{"formula": "HCOO on Ru(0001) precovered with C8H12 (1,5-cyclooctadiene) at 1.3 per nm²", "case": "1.59 nm² cell, cod: 1,5-cyclooctadiene", "xc": "rev-vdW-DF2", "net Bader charge on the adsorbate [e]": -0.65, "work function change on adsorption [eV]": -0.10, "highest harmonic wavenumber of the adsorbate [cm-1]": 2917}